First-principles data

Crystal; System; Theory; Remark; O 1s core-level binding energy (CLBE, from the surface's pre-adsorption vacuum level, aligned to one measured peak) [eV]; O 1s core-level shift with respect to the substrate line [eV]
α-quartz SiO2(0001) surface at a geminal hydroxyl coverage of 9.7 nm⁻²; "surface O atom (bonded to H, and to C of the adsorbate; accepting an H bond from O, donating an H bond to O; 0.6 Å above the adsorbate-free surface's top heavy atom) beside reacted CH2 (turned into CH3O (with OH from the slab, on Si)), coverage = 0.70/nm2"; HSE06 ΔSCF on r2SCAN+rVV10 geometries; "its lab check passed, but had no case like this; other products may be lower"; 538.62; 0.64
hydroxylated alpha-phase Al2O3 (0001) with 15.3 × 10¹⁴ bridging OH groups per cm²; "surface O atom (bonded to H and 2 Al, and to Ti of the adsorbate; donating 2 H bonds to O; level with the adsorbate-free surface's top heavy atom; one of 3 alike) beside intact adsorbed TiBr4, coverage = 0.73/nm2"; PBEsol ΔSCF on r2SCAN+rVV10 geometries; its lab check passed, but had no case like this; 535.96; 1.62